First-principles data

## rutile MgF2 (P42/mnm), -3.6% biaxial strain in the (001) plane, other dimensions held
DFT-HSE06 results
computed smallest valence-to-conduction band gap at the same k-point: 9.835 eV
experiment: unstrained MgF2 (P42/mnm): band gap 12.0 eV

## Bi2MnS4 (R-3m)
DFT (LDA) results
hole effective mass (harmonic mean over directions): 0.465 mₑ
maximum site-projected spin moment: 4.272 Bohr magnetons

## isoferroplatinum (FePt3)
WC results
remark: not the ground state
DOS near EF (about ±0.2 eV): 1.061 states/eV per atom
average Fermi velocity: 3.266 10⁵ m/s
spin polarization near EF: -35.90 %
maximum site-projected spin moment: 3.324 Bohr magnetons
experiment: ordered moment 3.3 μB (Cu3Au type, for Fe, atomically ordered, neutron diffraction)

## SnIn6Au2 (P-3m1), ε_biax = +1.2% in the (0001) plane
DFT-r2SCAN results
a-axis lattice constant: 4.756 Å
c: 24.13 Å
crystal density: 8.442 g cm⁻³
⟨dNN⟩: 2.885 Å
smallest first-neighbour distance of tin: 3.020 Å
d_max from Sn to its first coordination shell: 3.333 Å

## Pb2MgSe2Te (Imm2)
MACE-MPA-0 (machine-learned potential) results
lowest ω_opt(Γ) (< 0 if imaginary): -121.2 1/cm

## ZnMg5O6 (Cmmm), ε_biax = +0.5% in the (001) plane
DFT-PBEsol results
total (electronic + ionic) dielectric constant: 12.0

## Mg2ZnO3 (P-6m2), +0.5% biaxial strain in the (0001) plane
DFT-r2SCAN results
electron effective mass m*: 0.33 mₑ

## NbTa2Si6 (C222)
MACE-MPA-0 (machine-learned potential) results
E_form: -0.51 eV/atom